Task: estimate the PBEsol result for Ag_Mg (site 3 of 4) in Mg₄Zn₃O₇ (R3m) (x_Ag = 25%).
Answer: M_tot per cell 0.962 μ_B and maximum site-projected spin moment 0.346 μ_B

Task: estimate the HSE06 result for CuGePSe (R3m).
Answer: N(E) within ~0.2 eV of EF 0.035 states/eV per atom

Q: What does MS-B86bl give for an orthorhombic calcium metaplumbate(100) slab (8.9 Å thin film)?
A: The IP is 5.98 eV.

Task: estimate the r²SCAN result for Ga_Zn (site 2 of 3) in MgZnSe₂ (P1) (1/6 substitution).
Answer: lattice parameter along the a axis 4.150 Å, unit-cell edge length b 6.685 Å, cell length c 10.96 Å, mean distance between the dopant and its 4 nearest neighbours 2.590 Å and relative variation of the volume per atom 1.652 %

Q: What does PBEsol give for Na5AuBr4 (C2/m)?
A: The heat of formation is -1.32 eV/atom.

Q: What does BLYP give for Ba substituting for K in K2LaRuO6 (Fm-3m) (1 in 6)?
A: The N(E) within ~0.4 eV of EF is 0.542 states/eV per atom.

Q: What does r²SCAN give for V_Sn (q = 0) (site 5 of 5) in Sn₅Ge₉Si₂ (Cm) (48-atom host supercell, chemical potentials taken from the elemental phases) (remark: doubtful)?
A: The E_f is 2.45 eV.

Q: What does PBEsol give for Hᵢ (q = 0) in lithium chloride (P6₃/mmc) (48-site supercell)?
A: The M_tot per cell is 1 μ_B.

Q: What does r²SCAN give for Zn incorporated on the B sublattice in hexagonal BN (1 in every 24 substituted)?
A: The theoretical largest gap near EF is 3.544 eV and the theoretical HOMO-LUMO gap is 0.000 eV.
Experimentally, undoped BN (hexagonal, P63/mmc) has a band gap of 6.4 eV (approximate).

Q: What does r2SCAN+rVV10 give for V_Al (q = 0) in InAlS₂ (Pnma) (32-atom host supercell, chemical potentials taken from the elemental phases)?
A: The E_f is 2.07 eV.

Q: What does HSE06 give for a Pb₂SeO₄F₂(110) slab (C2/c) (8.7 Å thin film)?
A: The theoretical minimum direct energy gap is 5.092 eV.

Task: estimate the PBEsol result for InGaP₂ (P3m1).
Answer: volume 22.7 Å3/atom